Calculated properties

m-HfO₂, strontium incorporated on the hafnium sublattice, charge -1, spin 1/2, about C1 symmetry, nucleus: O with 1 O at 2.09 Å and 4 Hf at 2.18 to 2.43 Å, 2.09 Å from the atom with the most spin by DD-PBE0 on HSE06 geometries (remark: this charge is never the stable one) → ¹⁷O isotropic hyperfine coupling constant -78.1 MHz, ¹⁷O anisotropic HFCC A_aniso (A∥ = A_iso + 2A_aniso) -66.4 MHz, ¹⁷O quadrupolar coupling constant CQ -6.28 MHz, ∫(ρ↑ − ρ↓) dV over the atom's Voronoi cell 0.406 electrons
alpha-Al₂O₃, rhodium incorporated on the aluminum sublattice, charge +2, spin 1, about C1 symmetry, nucleus: O with 3 Al at 1.89 to 2.06 Å and 1 Rh at 1.90 Å, 1.9 Å from the atom with the most spin by DD-PBE0 on HSE06 geometries → ¹⁷O isotropic hyperfine coupling constant -9.46 MHz, ¹⁷O anisotropic HFCC A_aniso (A∥ = A_iso + 2A_aniso) -15.3 MHz, ¹⁷O quadrupolar coupling constant CQ -4.84 MHz, ∫(ρ↑ − ρ↓) dV over the atom's Voronoi cell 0.164 electrons
monoclinic ZrO2 in P21/c, Nb on Zr's site next to interstitial O, charge -2, spin 1/2, about C1 symmetry, nucleus: O with 1 Nb at 2.04 Å, 3 Zr at 2.14 to 2.85 Å and 1 O at 2.32 Å, 2.04 Å from the atom with the most spin by DD-PBE0 on HSE06 geometries → ¹⁷O isotropic hyperfine coupling constant 0.82 MHz, ¹⁷O anisotropic HFCC A_aniso (A∥ = A_iso + 2A_aniso) -4.12 MHz, ¹⁷O quadrupolar coupling constant CQ -1.98 MHz, ∫(ρ↑ − ρ↓) dV over the atom's Voronoi cell 0.024 electrons